Simulation summary

the reaction SiI3N(CH3)2* → N(CH3)2* + SiI3* on Sc/Si-terminated ScSi(010) (axes c < a < b) | harmonic transition-state theory on optB88-vdW//rev-vdW-DF2 (remark: the same calculation in rev-vdW-DF2 missed its lab check on barriers; it probably has a faster way to split; only an estimate, as no saddle converged; a reactant or product has no intact minimum) | log10 k_b (s⁻¹ per site, unit coverages) at 300 °C: -9.9
the reaction Rh(chd)* + O* → Rh(cyclo[CH2CHCHCHCHCH])* + OH* on Rh(211), chd: 1,3-cyclohexadiene | harmonic transition-state theory on r²SCAN+rVV10//rev-vdW-DF2 (remark: the same calculation in rev-vdW-DF2 missed its lab check on barriers; an adsorbate's ring lies on the surface, and has nearly left its metal; the slab's lower magnetic state isn't used) | log10 k_b (s⁻¹ per site, unit coverages) at 300 °C: -3.8
HCN* dissociation to CH* + N* over Si-precovered, Si-terminated TaSi2(10-12) (7.9 adatoms/nm²), 1.53 nm² cell | harmonic transition-state theory on rev-vdW-DF2 (remark: this method missed its lab check on clean surfaces' barriers; the surface itself rearranges) | log10 k_b (s⁻¹ per site, unit coverages) at 300 °C: -3.8
the reaction SiH2I2* → SiHI2* + H* on Co/Si-terminated CoSi(100) precovered with 3.4 CO per nm², 1.17 nm² cell | harmonic transition-state theory on rev-vdW-DF2 (remark: this method missed its lab check on clean surfaces' barriers) | log10 k_b (s⁻¹ per site, unit coverages) at 300 °C: 11.0 | log10 of the reactive sticking coefficient at 300 °C, neglecting site blocking by the layer: 0.0
the reaction SiH3Cl* → SiH3* + Cl* on Ru/Si-terminated CsCl-type RuSi(110) precovered with 3.1 PF3 per nm², 0.97 nm² cell | harmonic transition-state theory on rev-vdW-DF2 (remark: this method missed its lab check on clean surfaces' barriers; the barrier may be too high, as the path starts above the reactants' lowest state) | log10 k_b (s⁻¹ per site, unit coverages) at 300 °C: 7.6 | log10 of the reactive sticking coefficient at 300 °C, neglecting site blocking by the layer: 0.0
SiHCl3* → SiHCl2* + Cl* on NiSi2(111), Si-terminated, 1.7 PF3 nm⁻² precoverage, 1.15 nm² cell | harmonic transition-state theory on r²SCAN+rVV10//rev-vdW-DF2 (remark: the same calculation in rev-vdW-DF2 missed its lab check on clean surfaces' barriers; an adsorbed state may be short-lived; DFT didn't follow the whole path) | log10 k_b (s⁻¹ per site, unit coverages) at 300 °C: -3.1
SiH3Cl* → SiH2Cl* + H* on Br-precovered, Si-terminated tetragonal MoSi2(112) (6.5 Br/nm²), 1.24 nm² cell | harmonic transition-state theory on rev-vdW-DF2 (remark: this method missed its lab check on clean surfaces' barriers; the surface itself rearranges; the layer rearranges into a higher form than its reference, and a lower one may exist; the layer has a lower arrangement that the search missed; the barrier may be too high, as the path starts above the reactants' lowest state) | log10 k_b (s⁻¹ per site, unit coverages) at 300 °C: 4.5
MoO2I2(ads) → MoO2I(ads) + I(ads) on Mo(110) at a C precoverage of 8.9 nm⁻², 1.12 nm² cell | harmonic transition-state theory on r²SCAN+rVV10//rev-vdW-DF2 (remark: the same calculation in rev-vdW-DF2 missed its lab check on clean surfaces' barriers; the surface itself rearranges; the layer rearranges into a higher form than its reference, and a lower one may exist; the layer has a lower arrangement that the search missed; may include a further rebuilding of the surface) | log10 k_b (s⁻¹ per site, unit coverages) at 300 °C: 9.1
CH2CHCH–H bond-breaking step CH2CHCH2* → CH2CHCH* + H* on Ni-terminated δ-Ni2Si(100) (b < a < c) with 11.5 Si nm⁻² preadsorbed, 1.05 nm² cell | harmonic transition-state theory on optB88-vdW//rev-vdW-DF2 (remark: the same calculation in rev-vdW-DF2 missed its lab check on clean surfaces' barriers; the surface itself rearranges; the layer rearranges into a higher form than its reference, and a lower one may exist; the barrier may be too high, as the path starts above the reactants' lowest state) | log10 k_b (s⁻¹ per site, unit coverages) at 300 °C: 2.0
surface step CH3CH2OH* + F* → CH3CH2O* + HF* on an Ru(0001) slab carrying 11.8 preadsorbed F atoms per nm², 1.02 nm² cell | harmonic transition-state theory on r²SCAN+rVV10//rev-vdW-DF2 (remark: the same calculation in rev-vdW-DF2 missed its lab check on clean surfaces' barriers; an adsorbed state may be short-lived) | log10 k_b (s⁻¹ per site, unit coverages) at 300 °C: 0.4
the reaction Al(C2H5)2I* → Al(C2H5)2* + I* on Al/Cu-terminated θ-CuAl2(101) | harmonic transition-state theory on r²SCAN+rVV10//rev-vdW-DF2 (remark: the same calculation in rev-vdW-DF2 missed its lab check on barriers; no saddle was found on the path) | log10 k_b (s⁻¹ per site, unit coverages) at 300 °C: 13.1 | log10 γ at 300 °C, γ = reaction probability per gas-surface collision: 0.0
reaction Co(iPr-amd)2* → Co(iPr-amd)* + iPr-amd* on Si-terminated CoSi2(111), iPr-amd: N,N'-diisopropylacetamidinate | harmonic transition-state theory on RPBE//rev-vdW-DF2 (remark: may be bound too weakly, as this method favours another spin) | log10 k_b (s⁻¹ per site, unit coverages) at 300 °C: -15.7 | log10 γ at 300 °C, γ = reaction probability per gas-surface collision: -20.3